First-principles data

compound	space group	case	measured	method	remark	energy of formation [eV/atom]
trigonal MoCo3Si5	P3m1, #156	-	-	DFT-LDA	doubtful: it includes the strain energy of another functional's geometry	-0.5
monoclinic ScTiCu2Si2	P2_1/m, #11	-	-	SG4	doubtful: it includes the strain energy of another functional's geometry	-0.7
cubic TaPt7	Fm-3m, #225	-	-	r2SCAN meta-GGA	-	-0.3
orthorhombic Pb5S3Se2	Immm, #71	-	-	DFT-LDA	doubtful: it includes the strain energy of another functional's geometry	-0.6
HfV3Mo2Ge4	Amm2	-	-	OFR2	doubtful: it includes the strain energy of another functional's geometry	-0.2
La2Ir	R-3m	-	-	DFT-LDA	doubtful: it includes the strain energy of another functional's geometry	-0.5
monoclinic InPd4BiSb2	Cm, #8	Cm atomic arrangement	-	DFT (PBEsol)	-	-0.4
hexagonal Co2In	P6_3/mmc, #194	-	-	PET-OMat-S (machine-learned potential)	-	0.3
TiMo4Ge3	I4/mmm	-	-	PET-OMat-S (machine-learned potential)	-	0.0
NaSeO2F	P21/m	-	-	r2SCAN meta-GGA	-	-1.6
tetragonal MgTiO3	P4mm, #99	-	MgTiO3 (geikielite, rhombohedral, R-3): formation enthalpy = -1573 kJ/mol (298 K)	DFT (PBEsol)	-	-2.8
cubic Na2WBr6	Fm-3m, #225	-	-	DFT (PBEsol)	-	-1.0
cubic YGaO3	Pm-3m, #221	-	-	rSCAN	-	-2.7
rhombohedral Sc2SiSe	R-3m, #166	-	-	TM	-	-1.2
tetragonal CuSiP2	I-42d, #122	-	-	AM05	doubtful: it includes the strain energy of another functional's geometry	-0.1
rhombohedral Ir3GaB	R-3m, #166	-	-	MACE-MPA-0 (machine-learned potential)	-	-0.2
monoclinic TaWO5	C2/c, #15	-	-	DFT (PBEsol)	-	-2.4
rhombohedral KAg2SbCl6	R3, #146	-	-	DFT (PBEsol)	-	-0.9
trigonal Ti3Ta2AlC2	P3m1, #156	-	-	HSE06 hybrid DFT	doubtful: it includes the strain energy of another functional's geometry	-0.6
orthorhombic Al8P7As	Fmm2, #42	-	-	MACE-MPA-0+D3(BJ) (machine-learned potential)	-	-0.6
ZnSe	R-3m	-	ZnSe (F-43m): formation enthalpy = -163 kJ/mol (298 K)	DFT-LDA	doubtful: it includes the strain energy of another functional's geometry	-0.5
Nb3MoAl4	P-1	-	-	r2SCAN meta-GGA	doubtful: it includes the strain energy of another functional's geometry	-0.2
trigonal Mo2TiS2Se4	P-3m1, #164	-	-	rev-vdW-DF2	-	-0.8
hexagonal SrZnOTe	P6_3mc, #186	-	-	MACE-MPA-0 (machine-learned potential)	-	-1.7